[HSE] LaCuO3 (space group R-3c, rhombohedral), under biaxial strain of -0.5% in the (10-10) plane: strain energy = -35.41 meV per atom, direction-averaged in-plane stress σip (positive for tension) = -4.030 GPa